Calculated properties

ordered TiSi0.5Ge0.5 in #51 was studied in PBEsol, where its formation energy per atom equals -0.4 eV per atom.

ordered Cd0.5Zn0.5Se0.5Te0.5 in #156 was studied in PBEsol, where its formation energy per atom equals -0.4 eV per atom.

CaIrO3-type MgGeO3 was studied in RPBE (remark: doubtful: it includes the strain energy of another functional's geometry), where its formation energy per atom equals -1.8 eV per atom. Measurements on MgGeO3 (phase not stated) find a formation enthalpy of -1208.3 kJ/mol, or -2.5046 eV/atom (298 K).

Y2In2AlGaN6 in Pm was studied in MACE-MPA-0+D3(BJ) (machine-learned potential), where its formation energy per atom equals -0.7 eV per atom.